Simulation summary

formula  space group  system  theory  remark  isotropic ²⁷Al HFCC [MHz]  ²⁷Al anisotropic hyperfine constant b (A∥ = a + 2b) [MHz]
wurtzite AlN  P63mc  Li on Al's site, charge 0, spin 1, about Cs symmetry, nucleus: Al with 4 N at 1.87 to 1.89 Å, 1.89 Å from the atom with the most spin  PBEsol on HSE06 geometries  the isotropic part lacks core polarization  -8.89  0.46